DFT results

We ran GGA-PBEsol on the barium silver nitride BaAgN (space group C2/c, #15) and found that its formation energy per atom is -0.26 eV/atom.

We ran CHGNet 0.3.0 (machine-learned potential) on the chromium bismuth telluride CrBi4Te7 (space group C2/m, #12) (ε_biax = -0.8% in the (010) plane) and found that its V/N is 32.7 Å³/atom.